Computed values

Formula; Symmetry; Theory; Γ-point frequency of the computational cell's topmost phonon branch [cm^-1]
ordered Cd0.5Zn0.5Te; Pmc21, no. 26; DFT-r2SCAN; 176.1